crystal	system	method	remark	result
PtSe₂ monolayer supported on a polar α-In₂Se₃-like Ga₂Se₃ monolayer	(1×1) on (1×1), polar sheet strained to be commensurate, on flipping its out-of-plane polarisation from away to towards PtSe₂	HSE06 on r2SCAN+rVV10 geometries	not checked against measurements	Δ[E_VBM(PtSe₂) − E_VBM(polar layer)] -1.350 eV; change in the average electrostatic potential at the PtSe₂ atoms relative to that at the polar-layer atoms 1.326 V
PtSe₂ monolayer supported on a polar α-In₂Se₃-like Ga₂S₃ monolayer	(1×1) on (1×1), polar sheet strained to be commensurate, on flipping its out-of-plane polarisation from away to towards PtSe₂	HSE06 on r2SCAN+rVV10 geometries	not checked against measurements	Δ[E_VBM(PtSe₂) − E_VBM(polar layer)] -1.516 eV; shift in CB offset, PtSe₂ edge minus polar-layer edge -1.588 eV; change in the average electrostatic potential at the PtSe₂ atoms relative to that at the polar-layer atoms 1.494 V
WSe₂ monolayer supported on a polar α-In₂Se₃-like Ga₂Se₃ monolayer	2×2 on √3×√3 cells, rotated by 30°, the polar layer strained to fit, as the polar layer's dipole switches from away from WSe2 to toward it	rev-vdW-DF2 with spin-orbit coupling	not checked against measurements; rough, as the gap is nearly or fully closed	Δ[E_VBM(WSe₂) − E_VBM(polar layer)] -0.932 eV; change in the average electrostatic potential at the WSe₂ atoms relative to that at the polar-layer atoms 0.932 V
MoS₂ monolayer on a polar single-layer CuInP₂S₆ substrate	(2×2) on (1×1), polar sheet strained to be commensurate, on flipping its out-of-plane polarisation from away to towards MoS₂	rev-vdW-DF2 with spin-orbit coupling	not checked against measurements	Δ[E_VBM(MoS₂) − E_VBM(polar layer)] -0.367 eV; shift in CB offset, MoS₂ edge minus polar-layer edge -0.449 eV; change in the average electrostatic potential at the MoS₂ atoms relative to that at the polar-layer atoms 0.395 V
monolayer H-MoTe2 on a polar monolayer of CuInP2S6	√3×√3 on 1×1 cells, rotated by 30°, the polar layer strained to fit, as the polar layer's dipole switches from away from H-MoTe2 to toward it	rev-vdW-DF2 with spin-orbit coupling	not checked against measurements	change in the valence band offset (H-MoTe2's edge minus the polar layer's) -0.385 eV; change in the conduction band offset (H-MoTe2's edge minus the polar layer's) -0.542 eV; change in the mean electrostatic potential at H-MoTe2's atoms relative to the polar layer's 0.485 V
WS₂ monolayer supported on a polar α-In₂Se₃-like Ga₂S₃ monolayer	2×2 on √3×√3 cells, rotated by 30°, the polar layer strained to fit, as the polar layer's dipole switches from away from WS2 to toward it	rev-vdW-DF2 with spin-orbit coupling	not checked against measurements	Δ[E_VBM(WS₂) − E_VBM(polar layer)] -1.280 eV; shift in CB offset, WS₂ edge minus polar-layer edge -1.285 eV; change in the average electrostatic potential at the WS₂ atoms relative to that at the polar-layer atoms 1.274 V